First-principles data

hybrid DFT (HSE06) predicts that TiCr3 in Immm (remark: without LO-TO splitting) has a maximum zone-center phonon frequency (no LO-TO splitting) of 365 cm-1.

DFT-PBEsol predicts that CsF6KSb in P3m1 (lattice parameters set to CsKBiF6 values) (remark: without LO-TO splitting) has a maximum zone-center phonon frequency (no LO-TO splitting) of 481 cm-1.

DFT-PBEsol predicts that ScGe (scandium monogermanide) in Cmcm (remark: without LO-TO splitting) has a maximum zone-center phonon frequency (no LO-TO splitting) of 267 cm-1.

DFT (r2SCAN) gives Cl2Fr2K2O in I4/mmm (remark: without LO-TO splitting) a maximum zone-center phonon frequency (no LO-TO splitting) of 266 cm-1.

hybrid DFT (HSE06) predicts that Hf3VAl2C2 in P3m1 (remark: without LO-TO splitting) has a maximum zone-center phonon frequency (no LO-TO splitting) of 640 cm-1.

DFT-PBEsol predicts that NbS4Sc in P2/c (remark: without LO-TO splitting) has a maximum zone-center phonon frequency (no LO-TO splitting) of 395 cm-1.

hybrid DFT (HSE06) predicts that AgPdSc in Cmcm (remark: without LO-TO splitting) has a maximum zone-center phonon frequency (no LO-TO splitting) of 240 cm-1.

hybrid DFT (HSE06) predicts that Ga3BN2P2 in P-4m2 (on the lattice of Al3BN2P2) (remark: without LO-TO splitting) has a maximum zone-center phonon frequency (no LO-TO splitting) of 767 cm-1.

DFT (r2SCAN) gives BaLa in Cmmm (remark: without LO-TO splitting) a maximum zone-center phonon frequency (no LO-TO splitting) of 75 cm-1.

vdW-DF3-opt1 gives NiAs-type niobium monosulfide (biaxially strained by +3% in the (10-10) plane, cell otherwise fixed) (remark: without LO-TO splitting) a maximum zone-center phonon frequency (no LO-TO splitting) of 342 cm-1.

DFT (r2SCAN) predicts that dolomite-type B2BaO6Sn (remark: without LO-TO splitting) has a maximum zone-center phonon frequency (no LO-TO splitting) of 1240 cm-1.

rVV10 gives Mo2PtReS8 in P-6m2 (remark: without LO-TO splitting) a maximum zone-center phonon frequency (no LO-TO splitting) of 426 cm-1.

DFT (r2SCAN) gives NbNiCu2 in P4mm (remark: without LO-TO splitting) a maximum zone-center phonon frequency (no LO-TO splitting) of 258 cm-1.

SG4 gives MgTaN2 in I41/amd (remark: without LO-TO splitting) a maximum zone-center phonon frequency (no LO-TO splitting) of 592 cm-1.

DFT-PBEsol gives Cu2GeHgS2Te2 in C2 (remark: without LO-TO splitting) a maximum zone-center phonon frequency (no LO-TO splitting) of 331 cm-1.

rVV10 predicts that WSCl4 (tungsten thiotetrachloride) in P-1 (at 0.5 GPa) (remark: without LO-TO splitting) has a maximum zone-center phonon frequency (no LO-TO splitting) of 540 cm-1.